Computed values

Crystal & Space group & Theory & Result \\
\hline
orthorhombic La$_{5}$In$_{2}$Ga & Pbam, orthorhombic & DFT-r2SCAN & La 5d PDOS at E$_{F}$ (states/eV/La atom) 0.63; La 4f PDOS at E$_{F}$ (states/eV/La atom) 0.085; In 5s PDOS at E$_{F}$ (states/eV/In atom) 0.024; In 5p PDOS at E$_{F}$ (states/eV/In atom) 0.53; Ga 4s PDOS at E$_{F}$ (states/eV/Ga atom) 0.017; Ga 4p PDOS at E$_{F}$ (states/eV/Ga atom) 0.37 \\
rhombohedral K$_{4}$LiPa$_{3}$Se$_{8}$ & R$\bar{3}$m, rhombohedral & r2SCAN+rVV10 & Pa 6d PDOS at E$_{F}$ (states/eV/Pa atom) 0.55; Pa 5f PDOS at E$_{F}$ (states/eV/Pa atom) 1.43; Se 4p PDOS at E$_{F}$ (states/eV/Se atom) 0.045 \\
monoclinic Ba$_{2}$CuGa & P2$_{1}$/m, monoclinic & DFT-r2SCAN & Ba 5d PDOS at E$_{F}$ (states/eV/Ba atom) 0.67; Cu 3d PDOS at E$_{F}$ (states/eV/Cu atom) 0.081; Ga 4s PDOS at E$_{F}$ (states/eV/Ga atom) 0.024; Ga 4p PDOS at E$_{F}$ (states/eV/Ga atom) 0.61 \\
orthorhombic Au$_{2}$Si & Pna2$_{1}$, orthorhombic & DFT-r2SCAN & Au 5d PDOS at E$_{F}$ (states/eV/Au atom) 0.088; Si 3p PDOS at E$_{F}$ (states/eV/Si atom) 0.36 \\
cubic Ce$_{6}$Mg$_{23}$Sn & Fm$\bar{3}$m, cubic & DFT-r2SCAN & Ce 5d PDOS at E$_{F}$ (states/eV/Ce atom) 1.47; Ce 4f PDOS at E$_{F}$ (states/eV/Ce atom) 0.38; Sn 5s PDOS at E$_{F}$ (states/eV/Sn atom) 0.011; Sn 5p PDOS at E$_{F}$ (states/eV/Sn atom) 0.18 \\
monoclinic HfTa$_{3}$N$_{6}$ & P2$_{1}$/m, monoclinic & DFT-r2SCAN & Hf 5d PDOS at E$_{F}$ (states/eV/Hf atom) 0.12; Ta 5d PDOS at E$_{F}$ (states/eV/Ta atom) 0.46; N 2p PDOS at E$_{F}$ (states/eV/N atom) 0.071 \\
Rb3LiSc2Cl9 & P-3m1 & r2SCAN+rVV10 & Sc 3d PDOS at E$_{F}$ (states/eV/Sc atom) 1.96; Cl 3p PDOS at E$_{F}$ (states/eV/Cl atom) 0.033 \\
orthorhombic Ti$_{3}$Pd$_{2}$In$_{3}$ & Immm, orthorhombic & DFT-r2SCAN & Ti 3d PDOS at E$_{F}$ (states/eV/Ti atom) 0.75; Pd 4d PDOS at E$_{F}$ (states/eV/Pd atom) 0.32; In 5s PDOS at E$_{F}$ (states/eV/In atom) 0.009; In 5p PDOS at E$_{F}$ (states/eV/In atom) 0.18 \\
hexagonal Sr$_{2}$Mg$_{12}$Zn$_{7}$ & P$\bar{6}$, hexagonal & DFT-r2SCAN & Sr 4d PDOS at E$_{F}$ (states/eV/Sr atom) 0.80; Zn 3d PDOS at E$_{F}$ (states/eV/Zn atom) 0.004 \\
cubic ordered Hf$_{0.5}$Ti$_{0.5}$V$_{2}$ & F$\bar{4}$3m, cubic & DFT-r2SCAN & Hf 5d PDOS at E$_{F}$ (states/eV/Hf atom) 1.02; Ti 3d PDOS at E$_{F}$ (states/eV/Ti atom) 2.01; V 3d PDOS at E$_{F}$ (states/eV/V atom) 0.94 \\
tetragonal Ta$_{3}$VMn$_{2}$ & P4/mmm, tetragonal & DFT-r2SCAN & Ta 5d PDOS at E$_{F}$ (states/eV/Ta atom) 0.29; V 3d PDOS at E$_{F}$ (states/eV/V atom) 0.99; Mn 3d PDOS at E$_{F}$ (states/eV/Mn atom) 0.34 \\
cubic Li$_{2}$AgAl & F$\bar{4}$3m, cubic & DFT-r2SCAN & Ag 4d PDOS at E$_{F}$ (states/eV/Ag atom) 0.065; Al 3p PDOS at E$_{F}$ (states/eV/Al atom) 0.83 \\
monoclinic ordered NiTe$_{1.5}$Se$_{0.5}$ & C2/m, monoclinic & r2SCAN+rVV10 & Ni 3d PDOS at E$_{F}$ (states/eV/Ni atom) 0.52; Te 5s PDOS at E$_{F}$ (states/eV/Te atom) 0.025; Te 5p PDOS at E$_{F}$ (states/eV/Te atom) 0.42; Se 4p PDOS at E$_{F}$ (states/eV/Se atom) 0.45 \\
rhombohedral SrAgAuZn & R3m, rhombohedral & DFT-r2SCAN & Sr 4d PDOS at E$_{F}$ (states/eV/Sr atom) 0.47; Ag 4d PDOS at E$_{F}$ (states/eV/Ag atom) 0.031; Au 5d PDOS at E$_{F}$ (states/eV/Au atom) 0.052; Zn 3d PDOS at E$_{F}$ (states/eV/Zn atom) 0.005 \\
PdPtGa2 & P21 & DFT-r2SCAN & Pd 4d PDOS at E$_{F}$ (states/eV/Pd atom) 0.14; Pt 5d PDOS at E$_{F}$ (states/eV/Pt atom) 0.19; Ga 4s PDOS at E$_{F}$ (states/eV/Ga atom) 0.052; Ga 4p PDOS at E$_{F}$ (states/eV/Ga atom) 0.18 \\
orthorhombic Ca$_{3}$Ag$_{2}$Zn & Cmmm, orthorhombic & DFT-r2SCAN & Ca 3d PDOS at E$_{F}$ (states/eV/Ca atom) 0.76; Ag 4d PDOS at E$_{F}$ (states/eV/Ag atom) 0.035; Zn 3d PDOS at E$_{F}$ (states/eV/Zn atom) 0.005 \\
tetragonal HfCo$_{2}$Zn & P4/mmm, tetragonal & DFT-r2SCAN & Hf 5d PDOS at E$_{F}$ (states/eV/Hf atom) 0.086; Co 3d PDOS at E$_{F}$ (states/eV/Co atom) 0.090; Zn 3d PDOS at E$_{F}$ (states/eV/Zn atom) 0.004 \\
hexagonal CaIn$_{3}$ & P6$_{3}$/mmc, hexagonal & DFT-r2SCAN & Ca 3d PDOS at E$_{F}$ (states/eV/Ca atom) 0.32; In 5s PDOS at E$_{F}$ (states/eV/In atom) 0.077; In 5p PDOS at E$_{F}$ (states/eV/In atom) 0.30 \\
ZrCoNiAl & F-43m & DFT-r2SCAN & Zr 4d PDOS at E$_{F}$ (states/eV/Zr atom) 0.29; Co 3d PDOS at E$_{F}$ (states/eV/Co atom) 0.10; Ni 3d PDOS at E$_{F}$ (states/eV/Ni atom) 0.12; Al 3p PDOS at E$_{F}$ (states/eV/Al atom) 0.14 \\
Sr2CuIn8 & P4/mmm & DFT-r2SCAN & Sr 4d PDOS at E$_{F}$ (states/eV/Sr atom) 0.55; Cu 3d PDOS at E$_{F}$ (states/eV/Cu atom) 0.15; In 5s PDOS at E$_{F}$ (states/eV/In atom) 0.10; In 5p PDOS at E$_{F}$ (states/eV/In atom) 0.43 \\
orthorhombic Ti$_{5}$FeIr$_{6}$ & Immm, orthorhombic & DFT-r2SCAN & Ti 3d PDOS at E$_{F}$ (states/eV/Ti atom) 0.52; Fe 3d PDOS at E$_{F}$ (states/eV/Fe atom) 0.55; Ir 5d PDOS at E$_{F}$ (states/eV/Ir atom) 0.22 \\
Sc2HfS4 & Cmmm & DFT-r2SCAN & Sc 3d PDOS at E$_{F}$ (states/eV/Sc atom) 0.69; Hf 5d PDOS at E$_{F}$ (states/eV/Hf atom) 0.98; S 3p PDOS at E$_{F}$ (states/eV/S atom) 0.086 \\
orthorhombic ScRh$_{3}$In$_{2}$ & Cmmm, orthorhombic & DFT-r2SCAN & Sc 3d PDOS at E$_{F}$ (states/eV/Sc atom) 0.23; Rh 4d PDOS at E$_{F}$ (states/eV/Rh atom) 0.32; In 5s PDOS at E$_{F}$ (states/eV/In atom) 0.021; In 5p PDOS at E$_{F}$ (states/eV/In atom) 0.17 \\
orthorhombic Sc$_{7}$Rh$_{2}$Te$_{2}$ & Imm2, orthorhombic & DFT-r2SCAN & Sc 3d PDOS at E$_{F}$ (states/eV/Sc atom) 0.91; Rh 4d PDOS at E$_{F}$ (states/eV/Rh atom) 0.20; Te 5s PDOS at E$_{F}$ (states/eV/Te atom) 0.009; Te 5p PDOS at E$_{F}$ (states/eV/Te atom) 0.042 \\
orthorhombic Mn$_{2}$Ni$_{5}$As$_{3}$ & Cmc2$_{1}$, orthorhombic & DFT-r2SCAN & Mn 3d PDOS at E$_{F}$ (states/eV/Mn atom) 0.39; Ni 3d PDOS at E$_{F}$ (states/eV/Ni atom) 0.59; As 4s PDOS at E$_{F}$ (states/eV/As atom) 0.040; As 4p PDOS at E$_{F}$ (states/eV/As atom) 0.32 \\
SrNiGe & P213 & DFT-r2SCAN & Sr 4d PDOS at E$_{F}$ (states/eV/Sr atom) 0.17; Ni 3d PDOS at E$_{F}$ (states/eV/Ni atom) 0.20; Ge 4s PDOS at E$_{F}$ (states/eV/Ge atom) 0.011; Ge 4p PDOS at E$_{F}$ (states/eV/Ge atom) 0.22 \\
tetragonal Ag$_{6}$AuSb & P4/mmm, tetragonal & DFT-r2SCAN & Ag 4d PDOS at E$_{F}$ (states/eV/Ag atom) 0.049; Au 5d PDOS at E$_{F}$ (states/eV/Au atom) 0.062; Sb 5s PDOS at E$_{F}$ (states/eV/Sb atom) 0.068; Sb 5p PDOS at E$_{F}$ (states/eV/Sb atom) 0.61 \\
orthorhombic Sr$_{3}$Rh$_{2}$Au$_{2}$Ge$_{4}$ & Immm, orthorhombic & DFT-r2SCAN & Sr 4d PDOS at E$_{F}$ (states/eV/Sr atom) 0.36; Rh 4d PDOS at E$_{F}$ (states/eV/Rh atom) 0.43; Au 5d PDOS at E$_{F}$ (states/eV/Au atom) 0.055; Ge 4s PDOS at E$_{F}$ (states/eV/Ge atom) 0.019; Ge 4p PDOS at E$_{F}$ (states/eV/Ge atom) 0.35 \\
PuIr2Si2 & P4/nmm & DFT-r2SCAN & Pu 6d PDOS at E$_{F}$ (states/eV/Pu atom) 0.52; Pu 5f PDOS at E$_{F}$ (states/eV/Pu atom) 2.12; Ir 5d PDOS at E$_{F}$ (states/eV/Ir atom) 0.30; Si 3p PDOS at E$_{F}$ (states/eV/Si atom) 0.25 \\
Ca3MgSc3Se8 & R-3m & DFT-r2SCAN & Ca 3d PDOS at E$_{F}$ (states/eV/Ca atom) 0.23; Sc 3d PDOS at E$_{F}$ (states/eV/Sc atom) 0.91; Se 4p PDOS at E$_{F}$ (states/eV/Se atom) 0.026 \\
orthorhombic ScRu$_{3}$Ga$_{2}$ & Cmmm, orthorhombic & DFT-r2SCAN & Sc 3d PDOS at E$_{F}$ (states/eV/Sc atom) 0.23; Ru 4d PDOS at E$_{F}$ (states/eV/Ru atom) 1.12; Ga 4s PDOS at E$_{F}$ (states/eV/Ga atom) 0.022; Ga 4p PDOS at E$_{F}$ (states/eV/Ga atom) 0.17 \\
ZrTiNi2 & Amm2 & DFT-r2SCAN & Zr 4d PDOS at E$_{F}$ (states/eV/Zr atom) 0.51; Ti 3d PDOS at E$_{F}$ (states/eV/Ti atom) 0.74; Ni 3d PDOS at E$_{F}$ (states/eV/Ni atom) 0.22 \\